{"compound": "URh2Ge2", "space_group": "I4/mmm", "system": "uniaxial [100] strain of +1.6%", "method": "r²SCAN", "cell volume per atom [A^3/atom]": 18}
{"compound": "CrTiSiC3", "space_group": "P3m1", "method": "r²SCAN", "elastic stiffness c13 [GPa]": 106.7, "elastic stiffness c33 [GPa]": 325.3, "elastic stiffness c44 [GPa]": 9.39, "maximum local spin moment [Bohr magnetons]": 1.857, "Poisson's ratio (Hill)": 0.390}